First-principles data

When Ta2Al3 (C2/m) is calculated with MS-PBEl, the electronic density of states near the Fermi level (within about 0.2 eV) is 0.421 states/eV per atom.

When hexagonal Al₂RhTi (P6̄m2) is calculated with DFT-PBEsol, the electronic density of states near the Fermi level (within about 0.2 eV) is 0.816 states/eV per atom, the ⟨vF⟩ is 3.333 10⁵ m/s, the modulus of rigidity (Hill average) is 75.75 GPa, the Young's modulus (Voigt–Reuss–Hill average) is 192.2 GPa, the elastic stiffness constant C11 is 205.5 GPa and the elastic stiffness constant C12 is 80.22 GPa.

When A15 IrV₃ (Pm3̄n) (+2.25% shear strain between [001] and [110]) is calculated with hybrid DFT (HSE06), the electronic density of states near the Fermi level (within about 0.2 eV) is 0.345 states/eV per atom, the energy relative to the unstrained structure is 2.684 meV atom⁻¹ and the shear stress is 2.836 GPa.

When rhombohedral ordered In₀.₅Ga₀.₅P₀.₅Sb₀.₅ (R3m) (+2.4% uniaxial strain along [0001]) is calculated with WC, the electronic density of states near the Fermi level (within about 0.2 eV) is 0.093 states/eV per atom, the energy relative to the unstrained structure is 4.622 meV atom⁻¹ and the σ (uniaxial, tension positive) is 2.190 GPa.

We ran HISS on tetragonal AuHf (P4/nmm) and found that its electronic density of states near the Fermi level (within about 0.2 eV) is 0.364 states/eV per atom and its ⟨vF⟩ is 6.591 10⁵ m/s.

We ran r2SCAN+rVV10 on trigonal Si₅C (P3m1) (+0.8% biaxial strain in the (0001) plane) and found that its electronic density of states near the Fermi level (within about 0.2 eV) is 0.060 states/eV per atom, its energy relative to the unstrained structure is 1.368 meV atom⁻¹ and its direction-averaged in-plane stress σip (positive for tension) is 1.712 GPa.

We ran DFT (r2SCAN) on tetragonal Ni₅SiAs (P4/mmm) and found that its electronic density of states near the Fermi level (within about 0.2 eV) is 0.554 states/eV per atom.

We ran hybrid DFT (HSE06) on cubic ZnNiMg₂ (Fm3̄m) and found that its electronic density of states near the Fermi level (within about 0.2 eV) is 0.294 states/eV per atom, its ⟨vF⟩ is 11.21 10⁵ m/s, its modulus of rigidity (Hill average) is 34.71 GPa, its Young's modulus (Voigt–Reuss–Hill average) is 89.76 GPa, its elastic stiffness constant C11 is 89.69 GPa and its elastic stiffness constant C12 is 63.66 GPa.

When hexagonal Nb₄B₂SnSb (P6̄m2) (on the lattice of Nb4B2SnAs) is calculated with DFT (r2SCAN), the electronic density of states near the Fermi level (within about 0.2 eV) is 0.297 states/eV per atom.

When Y2N (R-3m) is calculated with r2SCAN+SOC, the electronic density of states near the Fermi level (within about 0.2 eV) is 0.892 states/eV per atom.

We ran hybrid DFT (HSE06) on tetragonal CuRu₂ (I4/mmm) (on the lattice of Ru2Pt) and found that its electronic density of states near the Fermi level (within about 0.2 eV) is 0.622 states/eV per atom and its ⟨vF⟩ is 6.046 10⁵ m/s.

When tetragonal AlAgTa (I4mm) (on the lattice of TaPtAl) is calculated with HSE03, the electronic density of states near the Fermi level (within about 0.2 eV) is 0.376 states/eV per atom and the ⟨vF⟩ is 5.227 10⁵ m/s.

We ran DFT (LDA) on HgNi (Pm-3m) (-0.75% biaxial strain in the (001) plane) and found that its electronic density of states near the Fermi level (within about 0.2 eV) is 0.621 states/eV per atom and its ⟨vF⟩ is 5.382 10⁵ m/s.

When Co2NiAl3 (C2/m) (-1.5% biaxial strain in the (001) plane) is calculated with hybrid DFT (HSE06), the electronic density of states near the Fermi level (within about 0.2 eV) is 0.218 states/eV per atom, the energy relative to the unstrained structure is 4.694 meV atom⁻¹ and the direction-averaged in-plane stress σip (positive for tension) is -4.426 GPa.

When trigonal Hf₃SnCGe₃ (P3m1) (on the lattice of SnPb3CGe3) is calculated with WC, the electronic density of states near the Fermi level (within about 0.2 eV) is 0.280 states/eV per atom.

When hexagonal RuZn₃ (P6₃/mmc) is calculated with DFT (r2SCAN), the electronic density of states near the Fermi level (within about 0.2 eV) is 0.395 states/eV per atom.

We ran DFT-PBEsol on cubic Re₃Ir (Pm3̄m) and found that its electronic density of states near the Fermi level (within about 0.2 eV) is 0.746 states/eV per atom, its ⟨vF⟩ is 5.553 10⁵ m/s, its unscreened plasma energy averaged over polarisation directions is 7.819 eV and its orientation-averaged ρλ product is 5.821 10⁻¹⁶ Ω m².

We ran mBEEF on cubic TaBaO₃ (Pm3̄m) (on the lattice of BaScO3) and found that its electronic density of states near the Fermi level (within about 0.2 eV) is 0.271 states/eV per atom.

We ran SCAN on tetragonal PbGe₄C (I4̄m2) (at 3 GPa) and found that its electronic density of states near the Fermi level (within about 0.2 eV) is 0.254 states/eV per atom.

We ran DFT (r2SCAN) on VAu2 (Immm) (remark: not the ground state; doubtful: it relaxed to a cell whose proportions differ from the given one's by over 8%) and found that its electronic density of states near the Fermi level (within about 0.2 eV) is 0.647 states/eV per atom, its ⟨vF⟩ is 3.484 10⁵ m/s, its spin polarisation near the Fermi level is 53.90 %, its modulus of rigidity (Hill average) is 38.54 GPa, its Young's modulus (Voigt–Reuss–Hill average) is 105.9 GPa and its max. atomic spin moment ms is 2.109 Bohr magnetons.

When tetragonal Cu₄Hg (I4/m) (+2% uniaxial strain along [110], other dimensions held) is calculated with optB88-vdW, the electronic density of states near the Fermi level (within about 0.2 eV) is 0.276 states/eV per atom.

When orthorhombic Zn₃Mo (Pmm2) is calculated with HISS, the electronic density of states near the Fermi level (within about 0.2 eV) is 0.234 states/eV per atom and the ⟨vF⟩ is 4.762 10⁵ m/s.

When rhombohedral GaZn₃La₄ (R3̄m) is calculated with WC, the electronic density of states near the Fermi level (within about 0.2 eV) is 1.088 states/eV per atom.

We ran hybrid DFT (HSE06) on orthorhombic ordered Ta₁.₅Nb₂.₅Pt (Amm2) (+3.6% shear strain between [010] and [100]) and found that its electronic density of states near the Fermi level (within about 0.2 eV) is 0.828 states/eV per atom, its energy relative to the unstrained structure is 3.584 meV atom⁻¹ and its shear stress is 1.956 GPa.

We ran rMS-RPBEl on cubic AlCuNiTi (F4̄3m) (at 8 GPa) and found that its electronic density of states near the Fermi level (within about 0.2 eV) is 0.484 states/eV per atom and its ⟨vF⟩ is 3.416 10⁵ m/s.

We ran DFT (r2SCAN) on hexagonal Ga₂Au₃Ba (P6/mmm) and found that its electronic density of states near the Fermi level (within about 0.2 eV) is 0.398 states/eV per atom, its unscreened plasma energy averaged over polarisation directions is 5.929 eV, its intraband plasma frequency ωp (E ∥ ab) is 4.388 eV, its c-axis Drude plasma frequency is 8.182 eV, its orientation-averaged ρλ product is 12.42 10⁻¹⁶ Ω m² and its basal-plane ρλ is 17.76 10⁻¹⁶ Ω m².

When orthorhombic ordered YIn₁.₅Al₁.₅ (Pmmm) is calculated with HSE12s (remark: doubtful: the k-mesh, or the interpolation on it, may be too coarse), the electronic density of states near the Fermi level (within about 0.2 eV) is 0.392 states/eV per atom.

We ran DFT (LDA) on 2H-VTe₂ (on the lattice of MoTe2) and found that its electronic density of states near the Fermi level (within about 0.2 eV) is 0.791 states/eV per atom, its spin polarisation near the Fermi level is -0.66 % and its max. atomic spin moment ms is 0.654 Bohr magnetons.

When Ta2Nb2CN (P3m1) (+1% biaxial strain in the (11-20) plane) is calculated with r2SCAN+SOC, the electronic density of states near the Fermi level (within about 0.2 eV) is 0.387 states/eV per atom, the energy relative to the unstrained structure is 4.348 meV atom⁻¹ and the direction-averaged in-plane stress σip (positive for tension) is 4.934 GPa.

We ran hybrid DFT (HSE06) on cubic Ag₅La (F4̄3m) and found that its electronic density of states near the Fermi level (within about 0.2 eV) is 0.460 states/eV per atom.

When CoPd7 (Fm-3m) is calculated with DFT (r2SCAN) (remark: doubtful), the electronic density of states near the Fermi level (within about 0.2 eV) is 0.955 states/eV per atom.

We ran MS2 on cubic LiCu (Pm3̄m) (on the lattice of PdLi) and found that its electronic density of states near the Fermi level (within about 0.2 eV) is 0.302 states/eV per atom and its ⟨vF⟩ is 9.243 10⁵ m/s.